Calculated properties

Crystal & Symmetry & Functional & D$_{calc}$ [g/cc] \\
\hline
ScFeSr$_2$O$_5$ & #26 & r2SCAN+U & 4.53 \\